MACE-MPA-0 (machine-learned potential) gives rhombohedral Pb6ZnSTe6 [R3m, rhombohedral] a volume per atom of 32.7 Å³/atom.
r2SCAN+rVV10 predicts that rhombohedral SrCoF6 [R-3m, rhombohedral] has a maximum spin magnetic moment on a single atom of 3.471 μ_B.
r2SCAN meta-GGA gives ScMnFe2Co2 [Imm2] a ρ_calc of 6.791 g/cm3, an average nearest-neighbor distance ⟨dNN⟩ of 2.543 Å, a cell parameter a of 4.826 Å, a cell parameter along the b axis of 4.910 Å, a length of lattice vector c of 6.800 Å and a mean Fe–neighbor distance (6 nearest neighbors) of 2.431 Å.
r2SCAN+rVV10 gives tetragonal MgZr2Al [P4/mmm, tetragonal] a theoretical band gap of 0.00 eV.